Computed values

Task: estimate the B3LYP result for triclinic Ag$_{16}$Al$_{7}$B$_{8}$NS$_{31}$Si in No. 1 (ISPIN = 1).
Answer: D$_{calc}$ 4.11 g/cm^3

Task: estimate the r2SCAN+rVV10 result for orthorhombic Au$_{2}$Bi$_{2}$Ca$_{3}$ in No. 71.
Answer: heat of formation -0.80 eV per atom

Task: estimate the hybrid DFT (HSE06) result for MgZn4Se5 in I-4.
Answer: computed band gap 2.71 eV

Q: What does r2SCAN+rVV10 give for tetragonal AgAlSe$_{4}$Si in No. 82?
A: The heat of formation is -0.62 eV per atom.